We ran rev-vdW-DF2 on solid Ga2(NEt2)2(tBu)Cl3 (P21/c phase, molecular solid, 4 formula units in each primitive cell) and found that its ρ is 1.582 g/cm^3 and its lattice parameter along the unique axis is 12.010 angstrom.
When the reaction Hf(OtBu)4 → C16H35HfO4* + H* (by C-H scission; Hf(OtBu)4 = tetrakis(tert-butoxo)hafnium) at a full inhibitor layer of acetylacetone (enol) (bound by Hacac → C5H7O2* + ½ H2; 2.7 per nm²) on bare W(110) slab (1.48 nm² slab cell, gas phase at 10 Pa) is calculated with transition-state theory on rev-vdW-DF2//r2SCAN+rVV10 (remark: not checked against measurements; assumes that the H is carried off; with estimated vibrations), the base-10 logarithm of the per-site net rate in s⁻¹ at 150 °C, assuming no competing reactions is -30.0, the base-10 logarithm of the per-site net rate in s⁻¹ at 250 °C, assuming no competing reactions is -25.8 and the base-10 logarithm of the per-site net rate in s⁻¹ at 350 °C, assuming no competing reactions is -22.9.
When an O atom (bonded to 1 In, 2 Ga and 1 Zn; 3.75 Å from the defect) at interstitial H (charge -1; as a hydroxyl; nearest metals Ga at 2.5 Å, Ga at 2.7 Å, In at 2.8 Å, Ga at 3.2 Å and Zn at 3.2 Å) in amorphous InGaZnO4 is calculated with LAK on r2SCAN geometries (remark: such values missed their lab check; a learned potential made the glass; it may ionize in a larger cell; metals trap two of the electrons, and in HSE06 such forms are almost never as stable as charge +1; includes a lasting rearrangement of the glass), the ¹⁷O quadrupolar coupling constant C_Q is 3.07 MHz.
When the reaction Si3H8* + F* → SiH3SiH2SiH2* + HF* on Si-terminated MnP-type RhSi(011) (axes b < a < c) is calculated with optB88-vdW//rev-vdW-DF2 (remark: the same calculation in rev-vdW-DF2 missed its lab check; only an estimate, as no saddle converged), the activation energy relative to the separately adsorbed reactants is 1.51 eV.
We ran r2SCAN + defect scattering theory on Si_Pd in palladium silicide PdSi (space group Pnma) (remark: not checked against measurements) and found that its orientationally averaged specific residual resistivity (dilute limit) is 32.2 μΩ cm per at.%, its dρ_0,a/dc (c → 0) is 21.8 μΩ cm per at.%, its specific residual resistivity along the b axis (dilute limit) is 32.6 μΩ cm per at.% and its out-of-plane (c-axis) residual resistivity per at.%, dilute limit is 42.1 μΩ cm per at.%.
We ran r2SCAN+rVV10 on one Ti atom on free-standing monolayer h-BN with a four-atom hole (one B and its three neighbours) (remark: this method missed its lab check) and found that its binding energy at the global-minimum site with respect to the free atom, positive if bound is 2.74 eV, its energy at the most stable site relative to bulk Ti is 2.14 eV and its lowest-energy-site energy with respect to an adatom on the pristine monolayer is -1.90 eV.
We ran RPBE on r2SCAN+rVV10 geometries on Co (single atom) / free-standing pristine 1L 1T-TiS2 (remark: the same calculation in r2SCAN+rVV10 missed its lab check) and found that its binding energy at the global-minimum site with respect to the free atom, positive if bound is 3.72 eV and its penetration transition-state energy vs. free atom is -1.88 eV.
When Ni at the fcc Cu Σ5 (310)[001] symmetric tilt GB (1 solute atom per 0.81 nm²) is calculated with RPBE (remark: only its sign in r2SCAN was checked against measurements), the solute-induced change in the work of separation per solute atom in the Rice-Wang model, lowest-energy site on either fracture surface (negative = embrittling) is -0.01 eV.
We ran LDA on antipolar orthorhombic (Pbca) Hf0.5Zr0.5O2 doped with 6.25 cat.% Ti (film constrained in plane to the (001) net of the polar phase, biaxially strained by 0%, own lowest-energy orientation, alloy modeled by one Hf15Zr15Ti2O64 SQS) (remark: not checked against measurements) and found that its ΔE relative to the polar Pca2_1 film is -13.3 meV per formula unit.
When Al(CH3CH(CH2)CH3)(N(CH3)2) adsorbed on Al-terminated Al3Ti(110) is calculated with optB88-vdW//rev-vdW-DF2 (remark: the same calculation in rev-vdW-DF2 missed its lab check), the formation energy taking Al(s), CH4(g), NH3(g) and H2(g) as the reference states is 2.07 eV.
When an O vacancy decorated with NH near the interface of amorphous SiO2 on amorphous InGaZnO4 (5.6 Å into the a-SiO2 from interface 1) is calculated with r²SCAN (remark: one site in one model; this method missed its lab check), the r(N-H) at charge +1 is 1.020 angstrom, the nitrogen–hydrogen harmonic stretching wavenumber, charge state +1 is 3487 cm^-1, the anharmonic N–H stretch-mode frequency at charge state +1 is 3348 cm^-1, the harmonic ν(N-D) at q = +1 is 2548 cm^-1 and the anharmonic ν(N-D), q = +1 is 2473 cm^-1.
We ran ωB97M-V//ωB97X-D3(BJ) on the dissociation of gas-phase NbF2⁺ into NbF⁺ and F (remark: not checked against measurements) and found that its 0 K dissociation energy is 5.86 eV.
We ran harmonic transition-state theory on rev-vdW-DF2 on the conversion of surface-bound Al(CH3)3Cl and MoOCl2 into surface-bound Al(CH3)2Cl and MoO(CH3)Cl2 on Mo(110) (remark: this method missed its lab check on barriers; a pose with a barely broken bond is lower; close to its periodic image, so may depend on the cell's size; a lower path, on which other bonds change too, may exist; only an estimate, as no saddle converged) and found that its log10 of the site-normalized forward rate constant in s⁻¹ at unit coverages, 200 °C is 9.0, its log10 of the site-normalized forward rate constant in s⁻¹ at unit coverages, 300 °C is 9.2 and its log10 of the site-normalized forward rate constant in s⁻¹ at unit coverages, 400 °C is 9.4.
When Ru(acac)2(CO)2 adsorbed on Ru(10-15) (acac: acetylacetonate) is calculated with rev-vdW-DF2 (remark: this method missed its lab check on binding energies; some starts fell apart, so it may be short-lived), the Gibbs adsorption energy within the harmonic approximation at 200 °C and 10 Pa is -1.77 eV, the Gibbs adsorption energy within the harmonic approximation at 300 °C and 10 Pa is -1.41 eV and the Gibbs adsorption energy within the harmonic approximation at 400 °C and 10 Pa is -1.06 eV.
When a Ga atom (neighbours O at 1.83, 1.84, 1.86 and 1.87 Å; nearest metal Zn at 2.84 Å) in In-Ga-Zn oxide (amorphous, 2:1:3 metal atomic ratio) (pristine structure from quench run 2) is calculated with r²SCAN (remark: not checked against measurements; a learned potential made the glass), the initial-state Ga 1s core-level shift (CLS) from the mean Ga binding energy in the defect-free film is 0.15 eV.
When freestanding GaTe monolayer with one Te vacancy is calculated with r2SCAN+rVV10 (remark: not checked against measurements), the neutral-state formation energy with the Te chemical potential set to elemental solid Te is 2.58 eV, the formation energy at q = 0 under gallium-rich conditions is 1.86 eV and the formation energy at q = 0 under tellurium-rich conditions is 2.58 eV.
We ran CCSD(T)//ωB97X-D3(BJ) on Cl-atom loss on electron ionization of gaseous SbCl5 (products: SbCl4⁺ + Cl + 2 e⁻) (remark: not checked against measurements) and found that its 0 K thermochemical threshold energy is 10.57 eV.
We ran BEEF-vdW on rescaled rev-vdW-DF2 geometries on the Sb_Al defect 4.9 Å beneath the Al/Sc-terminated (111) surface of Al3Sc (remark: the same calculation in rev-vdW-DF2 missed its lab check on pure metals) and found that its substitution energy of Sb for Al (Sb referenced to gas-phase SbH3 minus 3/2 H2, Al to solid Al) is -0.73 eV.
We ran rev-vdW-DF2 on Sn on Mo's site beside a vacancy of S in free-standing monolayer 2H-MoS2 (remark: such values missed their lab check) and found that its (2−/−) level relative to the valence band maximum is 1.91 eV, its (2−/−) level's depth below the conduction band minimum is -0.19 eV and its Fermi-level position of the -1/-2 charge-state transition, with the vacuum level as zero is -4.25 eV.
When AuCu3-type YSn3 (space group Pm-3m) (r2SCAN-optimized geometry) is calculated with HSE06 + Boltzmann transport with a constant mean free path (remark: the same calculation in r2SCAN missed its lab check; the mean Hall coefficient's sign depends on the scattering that is assumed), the 295 K ordinary Hall coeff. (low field, − for electrons, + for holes) is -0.372 ×10⁻¹⁰ m³/C.
When the reaction In* + 3 HCl(g) + NH3(g) → In vacancy holding 3 H + InCl3(NH3)(g) at a top In atom (originally bonded to 5 O) on clean bixbyite In2O3(111) (in-plane supercell area: 1.78 nm2) is calculated with RPBE//r2SCAN+rVV10 (remark: not checked against measurements; the last uptake includes an O atom's return to its site), the overall reaction energy, normalized per atom removed is -2.50 eV.
When Na_i in magnesium oxide MgO (space group Fm-3m) (growth conditions chosen to minimise the dopant's formation energy, Na chemical potential 0 eV referenced to the element) is calculated with r2SCAN with HSE06 band edges (remark: a lower state may be missing; not checked against measurements), the defect formation energy ΔH_D,q (q = +1, E_F = E_V) is 3.08 eV and the defect formation energy E^f for a mid-gap Fermi level is 6.35 eV.
When the initial uptake of tetraisopropoxohafnium with no inhibitor on clean Cu(111) vs. amorphous Al2O3 with 7.2 OH/nm² (precursor pressure of 10 Pa) is calculated with transition-state theory on optB88-vdW//r2SCAN+rVV10 (no better than guessing on published processes) (remark: r2SCAN+rVV10 missed its lab check on sticking probabilities; first steps on ideal surfaces, not a film's selectivity; one patch of a glass that a learned potential made; the slab has a lower form; this approach missed its lab check on selectivity; uptake on Al2O3 may be too high; uptake on Cu(111) may be too high), the log10 of the uptake rate ratio of Cu(111) to Al2O3 at 150 °C is 0.0.
When the reaction MoO2Cl2 → MoO2Cl* + Cl* (dissociative adsorption) on uncovered Ti(0001) surface (1.19 nm² simulation cell) is calculated with r2SCAN+rVV10 (remark: other bonds change too; r2SCAN+rVV10's magnetism here may be an artefact), the change in the product's energy relative to the separated reactants on including ZPE is 0.01 eV.
When MoF6 adsorbed on a-TiO2 with a surface OH coverage of 4.1 per nm² (1.46 nm² slab cell, gas phase at 10 Pa) is calculated with transition-state theory on optB88-vdW//r2SCAN+rVV10 (remark: not checked against measurements; one patch of a glass that a learned potential made), the log10 of the equilibrium fractional coverage of the molecular (non-dissociated) precursor state at 250 °C, ignoring its reactions is -7.7.
When the band of the O-H stretch of weakly hydrogen-bonded OH bonded to Ga (2 modes per cell) on hydroxylated (010) β-Ga2O3 (OH coverage: 5.8 nm⁻² terminal, 5.8 nm⁻² bridging) (slab model with a cell area of 1.4 nm²) is calculated with rev-vdW-DF2 (remark: such values missed their lab check in r2SCAN+rVV10), the harmonic vibrational frequency (intensity-weighted average) is 3600 cm^-1.
When [VOF5]²⁻(aq) (singlet with an octahedral ligand arrangement) is calculated with ωB97M-V/SMD//B3LYP-D4 with no outer waters, the lowest Wiberg index of any vanadium–fluorine bond is 0.32, the maximum V–F Wiberg bond index is 0.59 and the Wiberg bond index (WBI) of the V–oxo bond is 2.00.
We ran CCSD(T)//ωB97X-D3(BJ) on the gas-phase dissociative electron attachment e⁻ + AlHMe → AlH + CH3⁻ (remark: not checked against measurements) and found that its 0 K thermochemical threshold energy is 1.86 eV.
When the unimolecular decomposition CuBr⁻ → Cu⁻ + Br in vacuum is calculated with ωB97M-V//ωB97X-D3(BJ) (remark: not checked against measurements; includes a large, rough spin-orbit shift), the 0 K dissociation energy is 3.48 eV.
We ran transition-state theory on HSE06-D3(BJ)//r2SCAN+rVV10 on the reaction In(CH3)3(g) → In(CH3)2* + CH3* (dissociative adsorption) at two atoms of one trimer (bare As and bare As) on (2×2) reconstruction of clean GaAs(111)B (1.66 nm² simulation cell) (remark: r2SCAN+rVV10 missed its lab check on barriers) and found that its log10 r (r in s⁻¹ per free site), from the gas phase at 1 Torr and 400 °C is -3.9, its log10 r (r in s⁻¹ per free site), from the gas phase at 1 Torr and 550 °C is -3.1, its log10 r (r in s⁻¹ per free site), from the gas phase at 1 Torr and 700 °C is -2.4, its log10(k/s⁻¹) from the adsorbed state at 400 °C is 2.8, its log10(k/s⁻¹) from the adsorbed state at 550 °C is 4.5 and its log10(k/s⁻¹) from the adsorbed state at 700 °C is 5.7.
When the decomposition of chemisorbed or physisorbed CH2NH2 to surface-bound CH2NH and H on Al/Ir-terminated IrAl(110) is calculated with rev-vdW-DF2, the d_TS(N-H), breaking bond is 1.58 angstrom, the imaginary frequency of the transition state (magnitude, rigid slab) is 714 cm^-1, the net Bader charge of the adsorbate at the transition state is -0.68 e and the ZPE correction to E_a,fwd is -0.24 eV.
We ran r2SCAN+rVV10 on WCl5(ads) on a-Al2O3, OH site density 7.2 /nm² (undissociated, 0.90 molecules/nm²) (remark: one small patch, and a learned potential made the glass; the surface is metastable, as it has a lower form) and found that its shortest W_ads–O_surf bond distance is 2.06 angstrom, its length of the shortest O-H···Cl H-bond, measured from the surface H atom to the acceptor is 2.26 angstrom and its largest change in d(W–Cl) from the free to the adsorbed molecule is 0.147 angstrom.